crystal & system & method & remark & result \\
\hline
MoI on O/Mo(110) at an O precoverage of 8.0 atoms/nm² & in-plane cell area 1.12 nm² & rev-vdW-DF2 & the layer rearranges into a higher form than its reference, and a lower one may exist & minimum Mo-Mo bond length between adsorbate and surface 2.46 angstrom; minimum bond length from adsorbed-species iodine to surface molybdenum 2.88 angstrom; molybdenum–iodine bond length in the adsorbate 2.73 angstrom \\
Mo(NH)F adsorbed on Mo/N-terminated β-Mo2N(001) & - & rev-vdW-DF2 & - & minimum Mo-Mo bond length between adsorbate and surface 2.65 angstrom; minimum bond length from adsorbed-species fluorine to surface molybdenum 2.18 angstrom; minimum bond length from adsorbed-species nitrogen to surface molybdenum 2.07 angstrom; molybdenum–fluorine bond length in the adsorbate 2.01 angstrom; molybdenum–nitrogen bond length in the adsorbate 1.86 angstrom; nitrogen–hydrogen bond length in the adsorbate 1.02 angstrom \\
MoOBr$_{3}$ on Si-terminated h-MoSi$_{2}$(10$\bar{1}$1) & - & rev-vdW-DF2 & the surface itself rearranges; some starts fell apart, so it may be short-lived & minimum Mo-Mo bond length between adsorbate and surface 2.52 angstrom; minimum bond length from adsorbed-species molybdenum to surface silicon 2.57 angstrom; minimum bond length from adsorbed-species bromine to surface silicon 2.35 angstrom; minimum bond length from adsorbed-species oxygen to surface silicon 1.73 angstrom; minimum bond length from adsorbed-species oxygen to surface molybdenum 2.14 angstrom; maximum Mo–Br bond distance in the adsorbate 2.87 angstrom \\